When AgCuTiF8 in P3m1, #156 is calculated with r2SCAN (remark: doubtful: the cell and its end members may not have kept one structure), the excess enthalpy over a mechanical mixture of P-3m1 TiAg2F8 and P-3m1 TiCu2F8 is 14.14 meV/atom.